Calculated properties

* C2 In1 Mn1 Mo3 Sn1 [P3m1, trigonal], 1 + 1 superlattice: PBEsol density of states within about 0.4 eV of the Fermi level 0.663 states/eV per atom, spin polarisation near the Fermi level -14.81 %, largest spin moment on one atom 1.283 μB
* FeRuSi4 [P4/mmm], 1 + 1 superlattice: PBEsol formation energy -0.46 eV per atom
* Ca1 Fe1 Ni3 Ru1 [P6/mmm, hexagonal], 2 + 2 superlattice: PBEsol formation energy 0.08 eV per atom
* Cu1 Fe1 Pd2 [P4/mmm, tetragonal]: LDA net magnetic moment 0.84 μB per atom